First-principles data

SeOF (P1, No. 1)
functional: r²SCAN+rVV10
in-plane me*: 1.1 mₑ
electron effective mass mn* (density of states): 2.1 mₑ
300 K effective density of conduction-band states NC: 7.4e+19 per cm³
energy distance from the lowest conduction band to the next: 1.80 eV
hole mass: 1.9 mₑ
hole effective mass parallel to the layers: 1.3 mₑ

Pb2As3O6Cl (Pnma, No. 62)
functional: r²SCAN+rVV10
in-plane me*: 1.4 mₑ
electron effective mass mn* (density of states): 1.8 mₑ
300 K effective density of conduction-band states NC: 6.2e+19 per cm³
energy distance from the lowest conduction band to the next: 0.00 eV
hole mass: 2.3 mₑ
hole effective mass parallel to the layers: 2.8 mₑ

C14H14N2Na2O5 (Pc, No. 7)
functional: r²SCAN+rVV10
in-plane me*: 4.9 mₑ
electron effective mass mn* (density of states): 4.7 mₑ
300 K effective density of conduction-band states NC: 2.5e+20 per cm³
energy distance from the lowest conduction band to the next: 0.03 eV
hole mass: 6.3 mₑ
hole effective mass parallel to the layers: 4.2 mₑ

AuInTe2 (Pbcn, No. 60)
functional: r²SCAN+rVV10
in-plane me*: 0.33 mₑ
electron effective mass mn* (density of states): 0.63 mₑ
300 K effective density of conduction-band states NC: 1.3e+19 per cm³
energy distance from the lowest conduction band to the next: 0.09 eV
hole mass: 0.54 mₑ
hole effective mass parallel to the layers: 0.42 mₑ

CoMn2O6 (C2/m)
functional: r²SCAN+U+rVV10
in-plane me*: 1.0 mₑ
electron effective mass mn* (density of states): 1.2 mₑ
300 K effective density of conduction-band states NC: 3.3e+19 per cm³
energy separation to the next conduction band of the same spin: 0.26 eV
absolute energy difference between the majority- and minority-spin conduction band edges: 0.20 eV
hole mass: 2.9 mₑ

LuSeCl (Pmmn, No. 59)
functional: r²SCAN+rVV10
in-plane me*: 0.93 mₑ
electron effective mass mn* (density of states): 2.1 mₑ
300 K effective density of conduction-band states NC: 7.8e+19 per cm³
energy distance from the lowest conduction band to the next: 0.00 eV
hole mass: 0.64 mₑ
hole effective mass parallel to the layers: 0.43 mₑ

Cr2SeSCl2 (Pmm2, No. 25)
functional: r²SCAN+rVV10
in-plane me*: 0.33 mₑ
electron effective mass mn* (density of states): 2.3 mₑ
300 K effective density of conduction-band states NC: 8.9e+19 per cm³
energy separation to the next conduction band of the same spin: 0.01 eV
absolute energy difference between the majority- and minority-spin conduction band edges: 1.19 eV
hole mass: 0.61 mₑ

SrSnI4 (C2/m)
functional: r²SCAN+rVV10
in-plane me*: 0.36 mₑ
electron effective mass mn* (density of states): 0.59 mₑ
300 K effective density of conduction-band states NC: 1.1e+19 per cm³
energy distance from the lowest conduction band to the next: 0.71 eV
hole mass: 1.0 mₑ
hole effective mass parallel to the layers: 0.93 mₑ

CaWO4·2H2O (C2/c, No. 15)
functional: r²SCAN+rVV10
in-plane me*: 2.8 mₑ
electron effective mass mn* (density of states): 2.8 mₑ
300 K effective density of conduction-band states NC: 1.2e+20 per cm³
energy distance from the lowest conduction band to the next: 0.14 eV
hole mass: 12 mₑ
hole effective mass parallel to the layers: 8.7 mₑ

MgTeCl6 (C2/m, No. 12)
functional: r²SCAN+rVV10
in-plane me*: 0.69 mₑ
electron effective mass mn* (density of states): 2.5 mₑ
300 K effective density of conduction-band states NC: 9.9e+19 per cm³
energy distance from the lowest conduction band to the next: 0.37 eV
hole mass: 1.6 mₑ
hole effective mass parallel to the layers: 1.2 mₑ

C13H14Cl2N2Pb (P21/m, No. 11)
functional: r²SCAN+rVV10
in-plane me*: 1.9 mₑ
electron effective mass mn* (density of states): 2.0 mₑ
300 K effective density of conduction-band states NC: 7.3e+19 per cm³
energy distance from the lowest conduction band to the next: 0.02 eV
hole mass: 5.0 mₑ
hole effective mass parallel to the layers: 3.8 mₑ

TlCl (Cmcm, No. 63)
functional: r²SCAN+rVV10
in-plane me*: 0.33 mₑ
electron effective mass mn* (density of states): 0.56 mₑ
300 K effective density of conduction-band states NC: 1.1e+19 per cm³
energy distance from the lowest conduction band to the next: 0.58 eV
hole mass: 0.55 mₑ
hole effective mass parallel to the layers: 0.48 mₑ
lab value: TlCl (phase not stated): hole mass = 0.98 m_e (transverse, polaron mass, 100 ellipsoid, at 5 K or lower, cyclotron resonance)